GeSSe, sheet, on the lattice of SnSSe by DFT-PBE (remark: doubtful) → ionization energy 6.27 eV
Bi3SbTe6, sheet, -1.2% biaxial strain in its plane by DFT-PBE → ionization energy 5.09 eV
PbSn3S2Se2, ultrathin sheet by optB88-vdW (remark: doubtful) → ionization energy 4.55 eV
Pb3ICl5, ultrathin sheet by RPBE (remark: doubtful) → ionization energy 6.89 eV
InSbSe3, ultrathin sheet, keeping the BiSbSe3 lattice by MS2 (remark: doubtful) → ionization energy 5.52 eV
MoS2, sheet, +3% uniaxial strain along a shortest lattice vector by PW91 → ionization energy 5.93 eV
molybdenum(IV) selenide (MoSe2), ultrathin sheet, keeping the MoS2 lattice by HSE06@PBE → ionization energy 5.27 eV
WTe2, sheet, +3% biaxial strain in its plane by DFT-PBE → ionization energy 4.23 eV
InSbSeTe2, ultrathin sheet by rSCAN → ionization energy 5.24 eV
GeSb2Te4, sheet, +1.5% biaxial strain in its plane by DFT-PBEsol (remark: doubtful) → ionization energy 5.18 eV
platinum(IV) selenide (PtSe2), ultrathin sheet, under an in-plane biaxial strain of +2.4% by DFT-PBEsol → ionization energy 5.67 eV
HfSnS4, sheet by revTPSS → ionization energy 6.60 eV